| Compound | Symmetry | Case | Method | Result | observed |
|---|---|---|---|---|---|
| LaUPt4 | F-43m, no. 216 | - | PBE | density 16.30 g/cm³; energy above competing phases 108 meV/atom; cohesive energy 6.24 eV/atom; states at Fermi level 1.24 per eV per atom | - |
| HfONH | I4/m | - | r2SCAN+D4 | density 7.15 g/cm³; energy above competing phases 56 meV/atom | - |
| RbCr2NS2 | P4/mmm, no. 123 | - | r²SCAN | density 4.09 g/cm³; cohesive energy 4.04 eV/atom; states at Fermi level 0.42 per eV per atom | - |
| CaAl2Si2-type BaCd2As2 | P-3m1 | - | r2SCAN+rVV10 | density 6.25 g/cm³; energy above competing phases -87 meV/atom; cohesive energy 3.00 eV/atom | - |
| BaMgHgSb2 | P3m1, no. 156 | - | PBE | density 6.08 g/cm³; energy above competing phases 11 meV/atom; cohesive energy 2.40 eV/atom; states at Fermi level 0.04 per eV per atom | - |
| K2PdBi2 | Cmcm, no. 63 | - | r2SCAN+rVV10 | density 6.00 g/cm³; cohesive energy 2.73 eV/atom | - |
| CsNa2TaSe4 | I-42m | - | r²SCAN | density 4.20 g/cm³; energy above competing phases 18 meV/atom; cohesive energy 3.86 eV/atom | - |
| MoPd2 | Immm | - | r²SCAN | density 11.55 g/cm³; energy above competing phases -11 meV/atom; cohesive energy 4.69 eV/atom; states at Fermi level 0.67 per eV per atom | - |
| boron monoselenide (BSe) | R-3m, no. 166 | - | r²SCAN | density 4.35 g/cm³; cohesive energy 4.58 eV/atom | - |
| Co3MnSe8 | R-3, no. 148 | - | r²SCAN | density 6.55 g/cm³; energy above competing phases 51 meV/atom; cohesive energy 3.50 eV/atom; states at Fermi level 0.29 per eV per atom | - |
| Cs2PtH4 | I4/mmm, no. 139 | - | r²SCAN | density 4.54 g/cm³; energy above competing phases -34 meV/atom; cohesive energy 2.82 eV/atom | - |
| Ni2MnOsO6 | R3, no. 146 | - | r2SCAN+U | density 7.50 g/cm³; energy above competing phases 59 meV/atom; states at Fermi level 0.14 per eV per atom | - |
| chromium antimonate (CrSbO4) | I41md, no. 109 | - | r²SCAN | density 6.09 g/cm³; cohesive energy 4.85 eV/atom | - |
| anti-La2O3-type Mg3Sb2 | - | - | r²SCAN | density 4.01 g/cm³; energy above competing phases 21 meV/atom; cohesive energy 2.54 eV/atom | density 3.99 g/cm³ (hexagonal, 298 K) |
| SrCo3Ga2 | P6/mmm, no. 191 | no spin | r²SCAN | density 7.30 g/cm³; cohesive energy 3.56 eV/atom; states at Fermi level 1.06 per eV per atom | - |
| RbCoO2 | P42/m | - | r2SCAN+U | density 4.21 g/cm³; energy above competing phases 81 meV/atom | RbCoO2 (orthorhombic, Pbca): density 4.46 g/cm³ (powder, directly measured, not X-ray density) |